K3Bi4Te8 (space group P-3m1); r2SCAN meta-GGA; density 5.94 g/cm³; energy relative to competing phases 48 meV/atom; cohesion energy 2.57 eV/atom; DOS(EF) 0.48 per eV per atom
Mg2Rh2PdSn4 (space group No. 156); r2SCAN meta-GGA; density 7.43 g/cm³; energy relative to competing phases 17 meV/atom; cohesion energy 3.97 eV/atom; DOS(EF) 0.46 per eV per atom
Pt2Cu (space group No. 139); DFT (PBE); density 17.37 g/cm³; energy relative to competing phases 30 meV/atom; cohesion energy 4.96 eV/atom; DOS(EF) 1.33 per eV per atom
takedaite (Ca3(BO3)2); r2SCAN meta-GGA; density 3.12 g/cm³; energy relative to competing phases -52 meV/atom; cohesion energy 6.39 eV/atom [expt.: density = 3.1 g/cm³]
K2ZnP2O7 (space group No. 5); r2SCAN meta-GGA; density 2.83 g/cm³; cohesion energy 4.79 eV/atom
LaCu4Al8 (space group No. 139); r2SCAN meta-GGA; density 5.02 g/cm³; energy relative to competing phases 10 meV/atom; cohesion energy 4.04 eV/atom; DOS(EF) 0.24 per eV per atom
monazite-type PrPO4; r2SCAN meta-GGA; density 5.21 g/cm³; energy relative to competing phases -238 meV/atom
MgMo2B2 (space group P4/mbm); r2SCAN meta-GGA; density 6.97 g/cm³; cohesion energy 5.27 eV/atom; DOS(EF) 0.588 per eV per atom
Cu3GeS3Br (space group No. 6); r2SCAN meta-GGA; density 4.70 g/cm³; energy relative to competing phases 37 meV/atom; DOS(EF) 0.06 per eV per atom
NbReSe4 (space group No. 31); optB86b-vdW; density 7.68 g/cm³; energy relative to competing phases 63 meV/atom; DOS(EF) 0.28 per eV per atom
NiCuP (space group No. 216); r2SCAN meta-GGA; density 6.77 g/cm³; energy relative to competing phases 52 meV/atom; cohesion energy 4.25 eV/atom; DOS(EF) 0.55 per eV per atom
Th3SnB (space group Pm-3m); r²SCAN+rVV10; density 9.98 g/cm³; energy relative to competing phases 206 meV/atom; cohesion energy 6.04 eV/atom; DOS(EF) 0.80 per eV per atom